Calculated properties

| Compound | Symmetry | Case | Theory | Magnetic moment [μ_B/atom] |
|---|---|---|---|---|
| CsVSSe2 | P-1 | - | SOGGA | 0.18 |
| CoAlGe | P4/nmm, no. 129 | (100) slab, film 11.7 angstroms in thickness | optB86b-vdW | 0.03 |
| FeAs4 | C2/m | (010) surface, 11.2 Å film | r²SCAN | 0.27 |
| V$_5$Co$_8$ | R-3m, no. 166 | (10-11) slab, film 3.9 angstroms in thickness | GGA-PBEsol | 0.36 |